Computed values

1. tetragonal NiCd(210) slab in P4/mmm, no spin: r²SCAN γ_surf 1.3 J m⁻²